First-principles data

formula & symmetry & system & functional & result & lab value \\
\hline
GeZrO3 & R3m & - & HSE06 & crystal density 4.916 g/cm3; average distance from each atom to its closest neighbor 1.974 angstrom; lattice parameter a 5.809 angstrom; unit cell dimension c 7.347 angstrom; average distance between Zr and its 6 nearest neighbours 2.121 angstrom & - \\
ordered ZnPbP$_{0.5}$Sb$_{0.5}$Bi & P1 & - & PBEsol & crystal density 7.436 g/cm3; average distance from each atom to its closest neighbor 2.544 angstrom; lattice parameter a 6.251 angstrom; unit-cell parameter b 6.335 angstrom; unit cell dimension c 7.641 angstrom; average distance between Pb and its 4 nearest neighbours 2.898 angstrom & - \\
Au$_{3}$GaTe$_{2}$Se$_{2}$ & Fmm2 & (1+1) SL & r2SCAN & crystal density 8.142 g/cm3; average distance from each atom to its closest neighbor 2.549 angstrom; lattice parameter a 8.282 angstrom; unit-cell parameter b 8.614 angstrom; unit cell dimension c 12.28 angstrom; average distance between Te and its 4 nearest neighbours 2.676 angstrom & - \\
intermetallic TaPdPtNi & P4/nmm & (1+1) SL & r2SCAN & crystal density 15.60 g/cm3; average distance from each atom to its closest neighbor 2.713 angstrom; lattice parameter a 3.837 angstrom; unit cell dimension c 7.822 angstrom; average distance between Pt and its 12 nearest neighbours 2.727 angstrom; average distance between Pd and its 12 nearest neighbours 2.734 angstrom & - \\
dichromium carbide (Cr$_{2}$C) & I4/mcm & - & r2SCAN & crystal density 7.245 g/cm3; average distance from each atom to its closest neighbor 2.119 angstrom; lattice parameter a 4.846 angstrom; unit cell dimension c 4.529 angstrom; average distance between C and its 10 nearest neighbours 2.148 angstrom & - \\
BiSbNb$_{2}$O$_{8}$ & Cm & (2+2) SL & r2SCAN & crystal density 6.434 g/cm3; average distance from each atom to its closest neighbor 1.995 angstrom; lattice parameter a 15.13 angstrom; unit-cell parameter b 3.896 angstrom; unit cell dimension c 11.29 angstrom; conventional unit cell angle β 90.09 ° & - \\
BaPbTi2O6 & P4mm & 1 + 1 superlattice & HSE06 & crystal density 7.030 g/cm3; average distance from each atom to its closest neighbor 2.043 angstrom; lattice parameter a 3.921 angstrom; unit cell dimension c 8.240 angstrom; average distance between Pb and its 8 nearest neighbours 2.708 angstrom; average distance between Ba and its 8 nearest neighbours 2.760 angstrom & - \\
intermetallic Ca$_{2}$Pd$_{2}$Ga & Fdd2 & - & r2SCAN & crystal density 5.566 g/cm3; average distance from each atom to its closest neighbor 2.717 angstrom; lattice parameter a 9.964 angstrom; unit-cell parameter b 15.39 angstrom; unit cell dimension c 5.646 angstrom; average distance between Ca and its 15 nearest neighbours 3.366 angstrom & - \\
Mg2Y3Zn & P-3m1 & - & r2SCAN & crystal density 4.079 g/cm3; average distance from each atom to its closest neighbor 3.189 angstrom; lattice parameter a 5.260 angstrom; unit cell dimension c 6.469 angstrom; average distance between Zn and its 8 nearest neighbours 3.201 angstrom & - \\
potassium sodium telluride KNaTe & P4/nmm & - & HSE06 & crystal density 2.989 g/cm3; average distance from each atom to its closest neighbor 3.267 angstrom; lattice parameter a 5.039 angstrom; unit cell dimension c 8.300 angstrom; average distance between Te and its 9 nearest neighbours 3.435 angstrom & - \\
intermetallic FeNi$_{2}$ & P$\bar{3}$m1 & - & PBEsol & crystal density 9.026 g/cm3; average distance from each atom to its closest neighbor 2.464 angstrom; lattice parameter a 2.464 angstrom; unit cell dimension c 6.061 angstrom; average distance between Fe and its 12 nearest neighbours 2.465 angstrom & FeNi2 (awaruite, Pm-3m): density = 8.1 g/cm³ (natural mineral, specific gravity, minor Co, S and SiO2) \\
intermetallic Ni$_{2}$Sn$_{2}$Al & P$\bar{3}$m1 & - & r2SCAN & crystal density 7.657 g/cm3; average distance from each atom to its closest neighbor 2.590 angstrom; lattice parameter a 4.240 angstrom; unit cell dimension c 5.317 angstrom; average distance between Sn and its 11 nearest neighbours 2.848 angstrom & - \\
KNaCu2TeSe & P-3m1 & 2 + 2 superlattice & PBEsol & crystal density 4.626 g/cm3; average distance from each atom to its closest neighbor 2.735 angstrom; lattice parameter a 4.258 angstrom; unit cell dimension c 18.10 angstrom; average distance between Te and its 3 nearest neighbours 2.460 angstrom; average distance between Se and its 3 nearest neighbours 2.459 angstrom & - \\
ZrTiPt2Ni2Cd2 & P-4m2 & 1 + 1 superlattice & PBEsol & crystal density 11.68 g/cm3; average distance from each atom to its closest neighbor 2.733 angstrom; lattice parameter a 4.114 angstrom; unit cell dimension c 7.323 angstrom; average distance between Ti and its 12 nearest neighbours 2.780 angstrom; average distance between Zr and its 12 nearest neighbours 2.831 angstrom & - \\
intermetallic YLu & P$\bar{3}$m1 & (2+2) SL & r2SCAN & crystal density 7.000 g/cm3; average distance from each atom to its closest neighbor 3.439 angstrom; lattice parameter a 3.594 angstrom; unit cell dimension c 11.19 angstrom; average distance between Lu and its 12 nearest neighbours 3.517 angstrom; average distance between Y and its 12 nearest neighbours 3.561 angstrom & - \\
CVMo & P$\bar{3}$m1 & (4+4) SL & r2SCAN & crystal density 7.519 g/cm3; average distance from each atom to its closest neighbor 2.061 angstrom; lattice parameter a 2.973 angstrom; unit cell dimension c 18.34 angstrom; average distance between V and its 3 nearest neighbours 2.029 angstrom; average distance between Mo and its 3 nearest neighbours 2.111 angstrom & - \\
intermetallic Ti$_{2}$W$_{4}$MnCo & P$\bar{4}$m2 & (1+1) SL & PBEsol & crystal density 13.70 g/cm3; average distance from each atom to its closest neighbor 2.618 angstrom; lattice parameter a 4.341 angstrom; unit cell dimension c 6.078 angstrom; average distance between Mn and its 8 nearest neighbours 2.614 angstrom; average distance between Co and its 8 nearest neighbours 2.614 angstrom & - \\
Ta3Nb3Zn2 & R32 & 1 + 1 superlattice & r2SCAN & crystal density 11.59 g/cm3; average distance from each atom to its closest neighbor 2.648 angstrom; lattice parameter a 7.285 angstrom; unit cell dimension c 8.903 angstrom; average distance between Ta and its 14 nearest neighbours 2.989 angstrom; average distance between Nb and its 14 nearest neighbours 2.993 angstrom & - \\
Hf2CoIrNi2Si6 & R3m & 2 + 2 superlattice & r2SCAN & crystal density 8.237 g/cm3; average distance from each atom to its closest neighbor 2.370 angstrom; lattice parameter a 3.922 angstrom; unit cell dimension c 81.18 angstrom; average distance between Co and its 8 nearest neighbours 2.391 angstrom; average distance between Ir and its 8 nearest neighbours 2.495 angstrom & - \\
CuPdSn & I4/mmm & - & r2SCAN & crystal density 9.616 g/cm3; average distance from each atom to its closest neighbor 2.654 angstrom; lattice parameter a 3.850 angstrom; unit cell dimension c 13.45 angstrom; average distance between Pd and its 9 nearest neighbours 2.692 angstrom & - \\
intermetallic AlAg & P$\bar{3}$m1 & (4+4) SL & r2SCAN & crystal density 6.738 g/cm3; average distance from each atom to its closest neighbor 2.820 angstrom; lattice parameter a 2.867 angstrom; unit cell dimension c 18.68 angstrom; average distance between Al and its 12 nearest neighbours 2.849 angstrom; average distance between Ag and its 12 nearest neighbours 2.880 angstrom & - \\
lanthanum americium iodide LaAmI$_{6}$ & P$\bar{6}$ & (1+1) SL & PBEsol & crystal density 6.405 g/cm3; average distance from each atom to its closest neighbor 3.231 angstrom; lattice parameter a 8.706 angstrom; unit cell dimension c 4.516 angstrom; average distance between Am and its 9 nearest neighbours 3.292 angstrom; average distance between La and its 9 nearest neighbours 3.316 angstrom & - \\
Cs$_{2}$MoI$_{3}$Br$_{3}$ & P3m1 & (1+1) SL & r2SCAN & crystal density 4.544 g/cm3; average distance from each atom to its closest neighbor 2.932 angstrom; lattice parameter a 7.927 angstrom; unit cell dimension c 6.596 angstrom; average Br nearest-neighbor distance 2.562 angstrom; average I nearest-neighbor distance 2.775 angstrom & - \\
intermetallic InSnCu$_{2}$ & P$\bar{3}$m1 & (2+2) SL & r2SCAN & crystal density 8.105 g/cm3; average distance from each atom to its closest neighbor 2.599 angstrom; lattice parameter a 4.110 angstrom; unit cell dimension c 10.10 angstrom; average distance between Sn and its 6 nearest neighbours 2.687 angstrom; average distance between In and its 6 nearest neighbours 2.689 angstrom & - \\
MgCdTeSe & P4/mmm & 1 + 1 superlattice & r2SCAN & crystal density 5.775 g/cm3; average distance from each atom to its closest neighbor 2.898 angstrom; lattice parameter a 4.127 angstrom; unit cell dimension c 5.797 angstrom; average distance between Te and its 6 nearest neighbours 2.911 angstrom; average distance between Se and its 6 nearest neighbours 2.911 angstrom & - \\
intermetallic Nb$_{5}$Ru & C2/m & - & r2SCAN & crystal density 9.139 g/cm3; average distance from each atom to its closest neighbor 2.786 angstrom; lattice parameter a 10.30 angstrom; unit-cell parameter b 3.249 angstrom; unit cell dimension c 6.482 angstrom; conventional unit cell angle β 108.7 ° & - \\
ordered Hf$_{0.5}$Ti$_{0.5}$Ag & P2$_{1}$/m & (2+2) SL & r2SCAN & crystal density 9.950 g/cm3; average distance from each atom to its closest neighbor 2.887 angstrom; lattice parameter a 6.009 angstrom; unit-cell parameter b 3.011 angstrom; unit cell dimension c 8.156 angstrom; conventional unit cell angle β 90.14 ° & - \\
Sn$_{2}$Co$_{4}$CuMn & P4/mmm & superlattice with 2/2 periodicity & PBEsol & crystal density 9.636 g/cm3; average distance from each atom to its closest neighbor 2.555 angstrom; lattice parameter a 3.917 angstrom; average distance between Mn and its 14 nearest neighbours 2.729 angstrom; average distance between Cu and its 14 nearest neighbours 2.738 angstrom & - \\
Ce$_{2}$CuAgO$_{2}$S$_{2}$ & P2$_{1}$/m & (2+2) SL & PBEsol & crystal density 6.992 g/cm3; average distance from each atom to its closest neighbor 2.379 angstrom; lattice parameter a 7.738 angstrom; unit-cell parameter b 3.811 angstrom; unit cell dimension c 8.853 angstrom; conventional unit cell angle β 94.78 ° & - \\
Hf2I5Br & Amm2 & - & rev-vdW-DF2 & crystal density 6.228 g/cm3; average distance from each atom to its closest neighbor 2.811 angstrom; lattice parameter a 6.342 angstrom; unit-cell parameter b 12.62 angstrom; unit cell dimension c 7.136 angstrom; average distance between Hf and its 7 nearest neighbours 2.895 angstrom & - \\
PdPt$_{2}$NiSiGe & P3m1 & (2+2) SL & r2SCAN & crystal density 12.37 g/cm3; average distance from each atom to its closest neighbor 2.422 angstrom; lattice parameter a 3.955 angstrom; unit cell dimension c 13.00 angstrom; average distance between Ge and its 7 nearest neighbours 2.468 angstrom; average distance between Si and its 7 nearest neighbours 2.421 angstrom & - \\
ordered Hf$_{0.5}$Zr$_{0.5}$TiIr & Imm2 & (1+1) SL & r2SCAN & crystal density 11.97 g/cm3; average distance from each atom to its closest neighbor 2.720 angstrom; lattice parameter a 5.346 angstrom; unit-cell parameter b 5.490 angstrom; unit cell dimension c 7.090 angstrom; average distance between Zr and its 16 nearest neighbours 3.134 angstrom & - \\